* Y6Ge2SnSe3 (P-1, #2): HSE06 hybrid DFT density of states within about 0.4 eV of the Fermi level 0.172 states/eV per atom
* LaNiAu2 intermetallic (Cmcm, #63), (001) face, slab thickness = 15.0 Å: DFT (PBEsol) density of states within about 0.2 eV of the Fermi level 0.474 states/eV per atom
* Ba2PrSbO6 (R-3): DFT (PBEsol) magnetic moment 0.20 μB/atom
* NaLi4NBr2(11-20) (R-3m, #166), slab thickness = 3.8 Å: HSE12s calculated band gap 2.10 eV
* RuPtNi2Al2, (110) film, about 8 Å thick, with Cu for the outermost Al: DFT (PBEsol) calculated band gap 0.00 eV
* Ir2ZnAl intermetallic (Fm-3m, #225), (110) face, slab thickness = 12.7 Å: HISS+SOC work function 4.97 eV
* Sc3Cu4Sn2 intermetallic (P31m, #157), platinum-on-copper substitution (9-fold site), 1 in every 12 substituted: vdW-DF-cx density of states within about 0.4 eV of the Fermi level 0.613 states/eV per atom
* Mo6PtGa intermetallic (Pm-3, #200), neutral platinum vacancy, supercell size: 32 atoms: revTPSS density of states within about 0.4 eV of the Fermi level 0.762 states/eV per atom
* Nb3WMo2 intermetallic, (001) thin film, approx. thickness: 14 Å, orientation: {110} (parent cubic basis), substitution: Ta for outermost Mo: HSE06 hybrid DFT density of states within about 0.2 eV of the Fermi level 0.633 states/eV per atom
* Fe3PtPdNi7 intermetallic (Pmm2, #25), neutral platinum vacancy, supercell size: 48 atoms: BEEF-vdW density of states within about 0.4 eV of the Fermi level 0.901 states/eV per atom, spin polarisation near the Fermi level -62.98 %, net spin moment of the cell 56.12 μB, largest spin moment on one atom 3.032 μB
* magnesium titanium tantalum nitride Mg3TiTa3N8 (R-3m, #166), neutral tantalum vacancy, vs. pure elements, 30 atoms/cell: DFT (PBEsol) formation energy 8.83 eV
* calcium magnesium selenide Ca2MgSe3 (Immm, #71), (100) face, slab thickness = 4.0 Å: r2SCAN meta-GGA calculated smallest direct gap 2.938 eV
* rubidium mercury bromide RbHgBr3 (C2/m, #12), (001) face, slab thickness = 10.2 Å: rSCAN electron affinity 3.70 eV
* NpTe (Fm-3m), Br substituting for Te, 1 in 16: HISS net spin moment of the cell 73.27 μB, largest spin moment on one atom 4.111 μB
* CdHg4Se2Te3 (I-4m2), (100) surface, 9.0 Å film: r2SCAN+D4 ionization potential 5.32 eV
* inverse Heusler Fe2CoGe, nickel-on-cobalt substitution, 1 in every 8 substituted: SevenNet-0 (machine-learned potential) substitution energy 0.01 eV